When a Sn(In)-V(P) pair in ZB indium monophosphide (charge +1, spin 1/2, about Cs symmetry, nucleus: P with 3 In at 2.56 to 2.57 Å and 1 Sn at 2.61 Å, 4.91 Å from the atom with the most spin, mean of 2 alike) is calculated with r2SCAN on HSE06 geometries (remark: this charge is never the stable one; the isotropic part lacks core polarization), the isotropic ³¹P hyperfine coupling a is 130 MHz and the axial ³¹P hyperfine coupling b (A∥ = a + 2b) is 15.5 MHz.